DFT results

formula  case  functional  remark  binding energy (positive if bound) relative to 2 separate atoms of interstitial H 4.7 Å into the monoclinic HfO2 (Fermi level at the VBM of monoclinic HfO2) [eV]
O-deficient site (V_O) with 2 H added, close to the monoclinic HfO$_2$(001)/a-SiO$_2$ interface  within monoclinic HfO$_2$, 2.5 Å away from interface no. 1  hybrid DFT (HSE06)  one site in one model; the passivant doesn't stay bonded at the defect; its depth differs with its charge; not checked against measurements  -0.02